Formula	Space group	Case	Method	Volume [Å³/atom]
SnSi₂O₆	#5	-1% strain applied along the [100] axis	rigid-ion Morse (force field)	14.7
Ta₃Hf₂CrSb₂	#6	-	SevenNet-0 (machine-learned potential)	19.0